Calculated properties

## rhodium (space group Fm3̄m, #225), bound vacancy–argon pair, Ar next to 12 Rh
r²SCAN results
minimum Ar-Rh distance: 2.77 Å
distance from Ar to the nearest ideal Rh lattice site (vacant): 0.00 Å